[DFT-HSE06] theta-alumina [C2/m], vacancy on the Al sublattice, charge -2, spin 1/2, on the Al site with 4 O at a mean 1.77 Å, about Cs symmetry, nucleus: Al with 4 O at 1.75 to 1.80 Å, 3.13 Å from the atom with the most spin, mean of 2 alike: ²⁷Al nuclear quadrupole coupling constant (NQCC) = 5.73 MHz, asymmetry parameter η = 0.34, site spin magnetisation (Voronoi-cell integration) = -0.001 electrons